DFT results

r2SCAN on HSE06 geometries gives the silver–magnesium complex (Ag_Zn–Mg_Zn) in B4 zinc oxide (charge +1, spin 1, about C1 symmetry, nucleus: O with 1 Mg at 1.93 Å, 2 Zn at 1.98 to 2.00 Å and 1 Ag at 2.09 Å, 2.09 Å from the atom with the most spin) (remark: the sign means little, as η is near 1) an e²qQ/h for ¹⁷O of 3.02 MHz.